Calculated properties

Q: What does r²SCAN give for MnIr2Al8 (Immm)?
A: The (ρλ)_max (worst transport axis) is 109 ×10⁻¹⁶ Ω m².

Task: estimate the r²SCAN result for orthorhombic AlFe14V (Cmmm, no. 65).
Answer: (ρλ)_max (worst transport axis) 15.4 ×10⁻¹⁶ Ω m² and spin polarization of the current 56 %

Q: What does r²SCAN give for hexagonal Sb4Zr5 (P63/mcm, no. 193)?
A: The (ρλ)_max (worst transport axis) is 26.3 ×10⁻¹⁶ Ω m².

Q: What does r²SCAN give for monoclinic La4NiSn (P21/m, no. 11)?
A: The (ρλ)_max (worst transport axis) is 66.6 ×10⁻¹⁶ Ω m².

Task: estimate the r²SCAN result for trigonal C2Ga2Mn3Mo (P3m1, no. 156).
Answer: (ρλ)_max (worst transport axis) 64.6 ×10⁻¹⁶ Ω m²

Q: What does r²SCAN give for orthorhombic OSbSc2 (Pmmn, no. 59)?
A: The (ρλ)_max (worst transport axis) is 236 ×10⁻¹⁶ Ω m².

Q: What does r²SCAN give for orthorhombic AgPSe (Pnma, no. 62)?
A: The (ρλ)_max (worst transport axis) is 439 ×10⁻¹⁶ Ω m².

Task: estimate the r²SCAN result for tetragonal AuNScY2 (P4/mmm, no. 123).
Answer: (ρλ)_max (worst transport axis) 46.8 ×10⁻¹⁶ Ω m²

Q: What does r²SCAN give for orthorhombic AlCa6Cu2 (Immm, no. 71)?
A: The (ρλ)_max (worst transport axis) is 48.4 ×10⁻¹⁶ Ω m².

Q: What does r²SCAN give for rhombohedral Al2Ca3Pd7 (R-3m, no. 166)?
A: The (ρλ)_max (worst transport axis) is 26.4 ×10⁻¹⁶ Ω m².

Task: estimate the r²SCAN result for orthorhombic CuPtSi (Pnma, no. 62).
Answer: (ρλ)_max (worst transport axis) 21.1 ×10⁻¹⁶ Ω m²

Task: estimate the r²SCAN result for tetragonal Ca2PdRh3Sb4 (P-4m2, no. 115).
Answer: (ρλ)_max (worst transport axis) 35.9 ×10⁻¹⁶ Ω m²

Task: estimate the r²SCAN result for orthorhombic NiRu2Sc3 (Cmmm, no. 65).
Answer: (ρλ)_max (worst transport axis) 14.1 ×10⁻¹⁶ Ω m²

Task: estimate the r²SCAN result for monoclinic Cr2V4W3 (C2/m, no. 12).
Answer: (ρλ)_max (worst transport axis) 8.67 ×10⁻¹⁶ Ω m²

Task: estimate the r²SCAN+rVV10 result for monoclinic IrPdSe4 (P2/m, no. 10).
Answer: (ρλ)_max (worst transport axis) 38.9 ×10⁻¹⁶ Ω m²

Task: estimate the r²SCAN result for tetragonal FePTa4 (P4/mcc, no. 124).
Answer: (ρλ)_max (worst transport axis) 61.1 ×10⁻¹⁶ Ω m²

Task: estimate the r²SCAN result for rhombohedral AlSc4Zn3 (R-3m, no. 166).
Answer: (ρλ)_max (worst transport axis) 16.0 ×10⁻¹⁶ Ω m²

Task: estimate the r²SCAN result for Lu2OsB6 (Pbam).
Answer: (ρλ)_max (worst transport axis) 111 ×10⁻¹⁶ Ω m²

Task: estimate the r²SCAN result for monoclinic Ba2EuO6U (P21/c, no. 14).
Answer: (ρλ)_max (worst transport axis) 410 ×10⁻¹⁶ Ω m² and spin polarization of the current 100 %

Task: estimate the r²SCAN result for tetragonal Hf4Ni15Sn (P4/mmm, no. 123).
Answer: (ρλ)_max (worst transport axis) 136 ×10⁻¹⁶ Ω m²

Task: estimate the r²SCAN result for orthorhombic BaMg5Si2 (Immm, no. 71).
Answer: (ρλ)_max (worst transport axis) 80.3 ×10⁻¹⁶ Ω m²

Q: What does r²SCAN give for Zr4NbN4 (I4/m)?
A: The (ρλ)_max (worst transport axis) is 32.2 ×10⁻¹⁶ Ω m².

Task: estimate the r²SCAN+rVV10 result for monoclinic CeKS4V (P21/m, no. 11).
Answer: (ρλ)_max (worst transport axis) 438 ×10⁻¹⁶ Ω m² and spin polarization of the current 100 %

Task: estimate the r²SCAN result for orthorhombic tungsten mononitride (Pnma, no. 62).
Answer: (ρλ)_max (worst transport axis) 19.3 ×10⁻¹⁶ Ω m²

Task: estimate the r²SCAN result for monoclinic Ag4MgO8Pd3 (C2/m, no. 12).
Answer: (ρλ)_max (worst transport axis) 54.6 ×10⁻¹⁶ Ω m² and spin polarization of the current -19 %

Task: estimate the r²SCAN result for tetragonal Ca5CuGa4 (P4/mmm, no. 123).
Answer: (ρλ)_max (worst transport axis) 17.8 ×10⁻¹⁶ Ω m²

Task: estimate the r²SCAN result for monoclinic CoNi2Si (P21/m, no. 11).
Answer: (ρλ)_max (worst transport axis) 11.5 ×10⁻¹⁶ Ω m² and spin polarization of the current 66 %

Q: What does r²SCAN give for monoclinic CuFeZn3 (P21/m, no. 11)?
A: The (ρλ)_max (worst transport axis) is 29.1 ×10⁻¹⁶ Ω m².

Q: What does r²SCAN give for monoclinic InSrZn (C2/m, no. 12)?
A: The (ρλ)_max (worst transport axis) is 29.5 ×10⁻¹⁶ Ω m².

Q: What does r²SCAN give for tetragonal AgZnZr2 (P4/mmm, no. 123)?
A: The (ρλ)_max (worst transport axis) is 16.1 ×10⁻¹⁶ Ω m².

Q: What does r²SCAN give for La3Cu2Zn7 (R-3m)?
A: The (ρλ)_max (worst transport axis) is 16.1 ×10⁻¹⁶ Ω m².

Q: What does r²SCAN give for Pt5AuZn6 (Cmmm)?
A: The (ρλ)_max (worst transport axis) is 16.0 ×10⁻¹⁶ Ω m².